{"compound": "60 nm of Si with 4×10²⁰ cm⁻³ P on 1×10¹⁸ cm⁻³ B, after 0.001 s at 1250 °C with 0.8 times the interstitials", "method": "VASP (LDA)", "R_□ [Ω/sq]": 83.6, "activated dopant concentration at the surface [10¹⁹ cm⁻³]": 35.4}